DFT results

Zr₂RuCd [Fm3̄m] by DFT-r2SCAN => compression modulus 141 GPa
LuSeF [Pnma] by r²SCAN+rVV10 => cell volume per atom 20.0 Å³/atom
SrCuPt₂O₆ [Cmmm], double counting: following, kelvin: 600 by PBEsol+DMFT at 600 K, paramagnetic => largest PM-state long-lived site magnetic moment along one axis calculated with DMFT 0.8 μB, largest instantaneous local magnetic moment along one axis from DMFT 0.93 μB
LiCr₂F₆ [C2/c] by r²SCAN+U => E_form -2.97 eV atom⁻¹